Calculated properties

MgO (Fm-3m), Co on Mg's site, charge 0, spin 3/2, about D2h symmetry, nucleus: Mg with 6 O at 2.09 to 2.10 Å, 4.21 Å from the atom with the most spin, mean of 6 alike by hybrid DFT (HSE06) (remark: the isotropic part lacks core polarization) → magnesium-25 hyperfine interaction along the principal axis of weakest coupling -0.44 MHz, ²⁵Mg principal hyperfine coupling constant of intermediate magnitude -0.44 MHz, largest-magnitude principal value of the ²⁵Mg hyperfine tensor -0.76 MHz